| Compound | Symmetry | Functional | Result |
|---|---|---|---|
| orthorhombic HfScGaAl | Imma, #74 | PBE | mean distance from Hf to its 12 nearest neighbours 2.991 Å |
| Hf3TiAuZn | Cm | PBEsol | mean distance from Hf to its 12 nearest neighbours 3.028 Å; mean distance from Ti to its 12 nearest neighbours 2.953 Å |